Q: What does MACE-MPA-0 (machine-learned potential) give for InCuNaS3 [Imm2, No. 44]?
A: The lowest optical phonon frequency at Γ (imaginary shown as negative) is -163.8 1/cm.

Q: What does PBE+U give for AgAuV2O4 [Ama2]?
A: The formation energy per atom is -1.74 eV atom⁻¹.